DFT results

With r²SCAN with spin-orbit coupling, by independent particles and with the shift to HSE06's gap, at long wavelengths, we obtain for BeCu2SiTe4 in I-42m (gap: HSE06, wavelength: 589, thickness: 500) an independent-particle refractive index with SOC in the long-wavelength limit of 3.14 and a zero-frequency IPA birefringence including spin–orbit interaction of 0.098.

Calculations on F8HfLi2Pb in I-4 (gap: HSE06, wavelength: 589, thickness: 500) with r²SCAN with spin-orbit coupling, by independent particles and with the shift to HSE06's gap, at long wavelengths yield an independent-particle refractive index with SOC in the long-wavelength limit of 1.617 and a zero-frequency IPA birefringence including spin–orbit interaction of 0.013.